First-principles data

At the r²SCAN level, Ti3RhIr2 (P4/mmm) shows a σ_abs/V for a small spherical nanoparticle in water at λ = 400–700 nm of 9.0 μm²/μm³ and a σ_abs/V for a small spherical nanoparticle in water at λ = 700–1350 nm of 5.1 μm²/μm³.